With r2SCAN on HSE06 geometries, we obtain for the complex formed by an antimony substitutional and a germanium vacancy in diamond-cubic germanium (at the measured lattice, charge -2, spin 1/2, about Cs symmetry, nucleus: Ge with 4 Ge at 2.45 to 2.49 Å, 4.3 Å from the atom with the most spin, mean of 2 alike) (remark: probably depends on the cell's size; the isotropic part lacks core polarization) a ⁷³Ge Fermi contact hyperfine interaction of -8.26 MHz and an anisotropic ⁷³Ge hyperfine coupling constant b (A∥ = a + 2b) of -2.06 MHz.